Computed values

| crystal | case | theory | remark | result |
|---|---|---|---|---|
| HN(CH3)2 adsorbed on Al/Ru-terminated RuAl(110) | - | RPBE//rev-vdW-DF2 | the same calculation in rev-vdW-DF2 missed its lab check | adsorbate binding energy (negative = attractive) -0.46 eV; formation energy E_f with respect to gaseous CH4, NH3 and H2 1.73 eV |
| aminated m-HfO2(001) (3.8 bridging NH2, 3.8 bridging OH per nm²) with adsorbed C2H6 | adsorbed as the whole molecule, 0.95 per square nanometre | HSE06-D3//r2SCAN+rVV10 | not checked against measurements; the surface is metastable, as it has a lower form | electronic adsorption energy ΔE_ads, exothermic negative -0.36 eV |
| atomic I adsorbed on Ru(0001) precovered with 2.5 acac per nm² | 1.59 nm² cell, acac: acetylacetonate | r2SCAN+rVV10//rev-vdW-DF2 | the same calculation in rev-vdW-DF2 missed its lab check on clean surfaces | adsorbate binding energy (negative = attractive) -3.58 eV |
| MoO2(acac)2 adsorbed on Mo(321) precovered with 7.8 O per nm² | 1.67 nm² cell, acac: acetylacetonate | rev-vdW-DF2 | this method missed its lab check on clean surfaces | adsorbate binding energy (negative = attractive) -3.55 eV |
| Co(tmeda)Cl2 adsorbed on Si-terminated CoSi2(111) precovered with 2.7 N(CH3)2 per nm² | 1.49 nm² cell, tmeda: tetramethylethylenediamine | optB88-vdW//rev-vdW-DF2 | the same calculation in rev-vdW-DF2 missed its lab check on clean surfaces; a bond is so stretched that an adsorbate may be little more than its pieces; includes a transfer of charge that depends on the cell, and is probably overstated | adsorbate binding energy (negative = attractive) -1.96 eV |
| ZnEt2 adsorbed on Ge(111), with one Cl on each top Ge atom | adsorbed as the whole molecule, 0.80 per square nanometre | rev-vdW-DF2//r2SCAN+rVV10 | not checked against measurements; at best metastable, as a reacted form is lower in r2SCAN+rVV10 | electronic adsorption energy ΔE_ads, exothermic negative -0.34 eV |
| AsH3 adsorbed on amorphous Al2O3 with 7.2 F per nm² | coverage 0.90 per nm², intact | ωB97M-V//r2SCAN+rVV10 | not checked against measurements; one small patch, and a learned potential made the glass; the surface is metastable, as it has a lower form | electronic adsorption energy ΔE_ads, exothermic negative -0.70 eV |
| WCl5 on Cl-terminated Si0.5Ge0.5(100)-(2×1), with one Cl per dimer atom | adsorbed as the whole molecule, 0.82 per square nanometre | rev-vdW-DF2//r2SCAN+rVV10 | not checked against measurements; one random arrangement of the alloy | electronic adsorption energy ΔE_ads, exothermic negative -0.35 eV |
| Al(iPrNC(CH3)NiPr)(CH3)2 on Al-terminated Ni2Al3(10-11) | iPr-amd: N,N'-diisopropylacetamidinate | RPBE//rev-vdW-DF2 | the same calculation in rev-vdW-DF2 missed its lab check; some starts fell apart, so it may be short-lived | adsorbate binding energy (negative = attractive) 0.59 eV; formation energy ΔEf with respect to solid aluminum and gaseous CH4, NH3 and H2 9.20 eV |
| SiCl4 adsorbate on RuSi(110) in the CsCl structure, terminated by both Ru and Si, carrying 14.4 preadsorbed Si per nm² | surface cell area 0.97 nm² | r2SCAN+rVV10//rev-vdW-DF2 | the same calculation in rev-vdW-DF2 missed its lab check on clean surfaces | adsorbate binding energy (negative = attractive) -0.44 eV; adsorption energy penalty vs. the clean surface (positive = weaker binding) 0.08 eV |
| AlCl3 adsorbed on the mixed aluminum/nickel-terminated (110) face of NiAl already covered with 8.5 CO species per square nanometer | surface cell area 0.94 nm² | rev-vdW-DF2 | this method missed its lab check on clean surfaces | adsorbate binding energy (negative = attractive) -0.67 eV |
| Ir(acac)(CO)2 on the Zn-precovered Ir(111) slab, 15.5 Zn nm⁻² | 1.61 nm² cell, acac: acetylacetonate | rev-vdW-DF2 | this method missed its lab check on clean surfaces | adsorbate binding energy (negative = attractive) -0.87 eV |
| adsorbed HF on θ-CuAl2(101) with mixed Al/Cu termination | - | rev-vdW-DF2 | this method missed its lab check | adsorbate binding energy (negative = attractive) -0.26 eV |
| SiH2I2 adsorbed on a Co/Si-terminated CoSi(100) slab already carrying 0.6 iPr-dad per nm² | 1.56 nm² cell, iPr-dad: 1,4-diisopropyl-1,4-diazabutadiene | r2SCAN+rVV10//rev-vdW-DF2 | the same calculation in rev-vdW-DF2 missed its lab check on clean surfaces; an adsorbed state may be short-lived; it may split as it lands; the slab's lower magnetic state isn't used | adsorbate binding energy (negative = attractive) -2.83 eV |
| MoBr4_ad on the Si termination of tetragonal MoSi2(112) already bearing I adatoms at an areal density of 5.6 nm⁻² | surface cell area 1.24 nm² | RPBE//rev-vdW-DF2 | the same calculation in rev-vdW-DF2 missed its lab check on clean surfaces; the surface itself rearranges; the layer rearranges into a higher form than its reference, and a lower one may exist; the search may have missed a lower arrangement of the layer | adsorbate binding energy (negative = attractive) 2.81 eV |
| CO adsorbed on β-Si3N4(10-10) with 4.5 NH2 and 4.5 NH per nm² | coverage 0.76 per nm², intact | HSE06-D3//r2SCAN+rVV10 | not checked against measurements | electronic adsorption energy ΔE_ads, exothermic negative -0.24 eV |